First-principles data

Compound; Symmetry; System; Functional; Remark; Result
CoCu8 intermetallic; I4/mmm; (001) slab, 5.3 Å thick film; r²SCAN+rVV10; doubtful; near-Fermi-level density of states (DOS, window half-width ≈ 0.2 eV) 0.456 states/eV per atom
CaNiAl; Pbcm; (010) surface, 3.7 Å film; HSE06; doubtful: it includes the strain energy of another functional's geometry; surface energy per unit area 1.27 J/m²
MgCd2HgTe4; P3m1; (11-20) surface, 11.5 Å film; r2SCAN; -; surface energy per unit area 0.23 J/m²
BiSbSe3; Pmn21; -; r²SCAN+D3(BJ); -; formation energy from the elements -0.35 eV/atom
Sc2Cu2In; P4/mbm; (100) surface, 3.6 Å film; HSE06; -; near-Fermi-level density of states (DOS, window half-width ≈ 0.2 eV) 0.861 states/eV per atom
La2Zn3MnGe4; P-4m2; neutral H interstitial, 30-atom cell, from the pure elements; SevenNet-0 (machine-learned potential); -; E_form 0.02 eV
As3 Ga6 P1 Sb2; C2; In(Ga) center (next to 2 As, 1 P and 1 Sb), 1 out of 24; LDA; -; calculated ε(lowest unoccupied) − ε(highest occupied) 0.022 eV
Rb3IrO4; I4/mmm; Pt substituting for Ir, 1 in 4; HSE06; -; "calculated width of the largest electronic gap close to E_F 1.558 eV; calculated ε(lowest unoccupied) − ε(highest occupied) 1.558 eV; maximum atom-resolved spin moment 1.105 Bohr magnetons"